r2SCAN+U predicts that Ca2CrO6Sb in P21/m (at 600 K) has a single-grain lattice thermal conductivity κ_l (a axis, 100 nm grain) of 2.8 W m-1 K-1, a lattice thermal conductivity along the b axis within a single 100 nm grain of 3.4 W m-1 K-1 and a lattice contribution to the thermal conductivity along c within one grain of size 100 nm of 2.9 W m-1 K-1.

r2SCAN+rVV10 gives GeIn2Se in I-42d (at 300 K) a single-grain lattice thermal conductivity κ_l (a axis, 100 nm grain) of 3.2 W m-1 K-1, a lattice thermal conductivity along the b axis within a single 100 nm grain of 3.2 W m-1 K-1 and a lattice contribution to the thermal conductivity along c within one grain of size 100 nm of 2.9 W m-1 K-1.

r²SCAN gives Cr2HfS4 in C2/m (at 300 K) (remark: metallic, and in good metals electrons carry most of the heat; the lattice part leaves out scattering by electrons, so may be too high) a single-grain lattice thermal conductivity κ_l (a axis, 100 nm grain) of 1.9 W m-1 K-1, a lattice thermal conductivity along the b axis within a single 100 nm grain of 2.8 W m-1 K-1 and a lattice contribution to the thermal conductivity along c within one grain of size 100 nm of 1.5 W m-1 K-1.

r2SCAN+rVV10 predicts that Au2BaSe4Sn in I222 (at 300 K) has a single-grain lattice thermal conductivity κ_l (a axis, 100 nm grain) of 0.94 W m-1 K-1, a lattice thermal conductivity along the b axis within a single 100 nm grain of 0.41 W m-1 K-1 and a lattice contribution to the thermal conductivity along c within one grain of size 100 nm of 0.65 W m-1 K-1.